DFT results

At the r²SCAN with HSE06 band edges level, Al2O3 with a Sc3Ti metal gate (remark: a learned potential made the glass; doubtful) shows a ΦBp of 4.933 eV.
According to r²SCAN with HSE06 band edges, ZrO2 with a largely disordered HfLa metal gate (remark: a learned potential made the glass; doubtful) has a ΦBp of 4.396 eV.
According to r²SCAN with HSE06 band edges, HfO2 with a crystalline Ni3Rh metal gate, interfacial oxygen 7 nm⁻² (remark: a learned potential made the glass; doubtful) has a ΦBp of 2.366 eV.
According to r²SCAN+rVV10 with HSE06 band edges, Pm-3m PrCd(100) on P63mc PbI2(0001) [4H polytype] (remark: this method failed a lab check: a barrier's change between two metals on one substrate; 4f levels left out) has a ΦBp of 2.11 eV.
At the r²SCAN with HSE06 band edges level, crystalline Ta3YN4 on amorphous HfO2 with 7 O/nm² between them (remark: a learned potential made the glass; doubtful) shows a ΦBp of 3.556 eV.
According to r²SCAN with hybrid band edges, GaN covered by Be2In2O5 (remark: a learned potential made the glass) has a hole tunneling barrier of 1.367 eV.
At the r²SCAN with HSE06 band edges level, Al2O3 with a crystalline NbRu metal gate, interfacial oxygen 4.5 nm⁻² (remark: a learned potential made the glass; doubtful) shows a ΦBp of 3.863 eV.
At the r²SCAN with HSE06 band edges level, HfO2 with a WSi metal gate (remark: a learned potential made the glass; doubtful) shows a ΦBp of 3.868 eV.